crystal, symmetry, system, method, remark, result
GaAlN2, P3m1, "neutral N-on-Al antisite, 36-atom cell", GGA-PBEsol, -, computed widest gap near the Fermi level 1.060 eV
ZnCdRh4O8, "F-43m, cubic", -, DFT-LDA, -, mean electron effective mass 0.77 electron masses
NaH, "I4/mmm, tetragonal", "neutral interstitial O atom (O_{i}), under +1% of biaxial strain in the (001) plane, 32-atom cell, H-rich", DFT-LDA, doubtful: it includes the strain energy of another functional's geometry, formation energy -4.0 eV
GeSb2Se2Te2, "R-3m, rhombohedral", -, r2SCAN meta-GGA, "doubtful: the average over energy may be far from the value at the Fermi level itself, and can even change the other way", density of states within about 0.4 eV of the Fermi level 0.302 states/eV per atom